{"compound": "monoclinic WMo3Se6S2", "space_group": "Cm", "method": "rVV10", "volume [Å³ per atom]": 20.7}
{"compound": "tetragonal Ir4Ti4Zr5", "space_group": "I4/m", "system": "(110) surface, 14.9 Å film", "method": "DFT-LDA", "density of states within about 0.2 eV of the Fermi level [states/eV per atom]": 1.128}
{"compound": "Cd3SnTe4", "space_group": "Pm-3m", "method": "LAK", "formation energy [eV per atom]": -0.33}
{"compound": "rhombohedral GaPt3O8", "space_group": "R-3m", "system": "Ge_Ga center, 1 in 4", "method": "HSE06+D3(BJ)", "density of states within about 0.4 eV of the Fermi level [states/eV per atom]": 0.384}
{"compound": "tetragonal SnAuCu", "space_group": "I4/mmm", "system": "(100) surface, 4.1 Å film", "method": "HSE06 hybrid DFT", "work function [eV]": 4.28}
{"compound": "rhombohedral Cr4SrSe8", "space_group": "R-3m", "system": "vanadium incorporated on the Cr sublattice (site 1 of 2), 1 in 8", "method": "PBEsol+DMFT", "largest lasting moment of a d shell in the paramagnet [μB]": 2.988, "largest instantaneous moment of a d shell [μB]": 3.258}
{"compound": "monoclinic Ga6N3As2Sb", "space_group": "Cm", "system": "Fe_Ga center (site 4 of 6), 1 in 18", "method": "r2SCAN meta-GGA", "substitution energy [eV]": 0.16}
{"compound": "tetragonal TlIO4", "space_group": "I4_1/a", "system": "(100) surface, 8.8 Å film", "method": "HSE06 hybrid DFT", "mean distance to the nearest neighbour [Å]": 1.923, "distance between the film's outermost nuclei [Å]": 8.397, "shortest distance between two atoms [Å]": 1.748}
{"compound": "monoclinic ScSb3Se4Te2", "space_group": "Cm", "system": "ultrathin sheet, 2 layers", "method": "r2SCAN+D3(BJ)", "mean distance to the nearest neighbour [Å]": 2.786, "height between the outermost atoms [Å]": 16.78, "mean spacing of the layers [Å]": 9.916}
{"compound": "orthorhombic ordered AgTe0.5S0.5", "space_group": "Cmc2_1", "system": "(100) surface, 4.4 Å film", "method": "DFT-LDA", "remark": "doubtful: it includes the strain energy of another functional's geometry", "surface energy [J/m²]": 0.48}
{"compound": "Ti2NbRh3", "space_group": "P4/mmm", "method": "HSE06 hybrid DFT", "remark": "doubtful: it includes the strain energy of another functional's geometry", "formation energy [eV per atom]": -0.81}
{"compound": "monoclinic TiGeO4", "space_group": "C2/m", "method": "r2SCAN+D3(BJ)", "formation energy [eV per atom]": -2.55}
{"compound": "rhombohedral GaCuPdLa", "space_group": "R3m", "system": "(11-20) surface, 8.7 Å film", "method": "HSE12s", "remark": "doubtful: it includes the strain energy of another functional's geometry", "surface energy [J/m²]": 1.11}
{"compound": "Sc8InS4", "space_group": "I4/m", "system": "neutral Sc vacancy (site 1 of 2), 26-atom cell", "method": "r2SCAN meta-GGA", "mean outward shift of the defect site's first shell of neighbours [Å]": -0.261, "largest shift of a host atom [Å]": 0.317}
{"compound": "hexagonal AlNiHf", "space_group": "P-62m", "method": "GGA-PBEsol", "formation energy [eV per atom]": -0.66}
{"compound": "tetragonal Zn7NiY2", "space_group": "P-4m2", "system": "neutral Ni_Zn center (site 5 of 5), 30-atom cell", "method": "r2SCAN meta-GGA", "density of states within about 0.4 eV of the Fermi level [states/eV per atom]": 0.550}